First-principles data

vdW-DF3-opt1 run on ordered Sn0.5Ge0.5 [#164] (remark: without LO-TO splitting) finished: maximum zone-center phonon frequency (no LO-TO splitting) = 232 cm⁻¹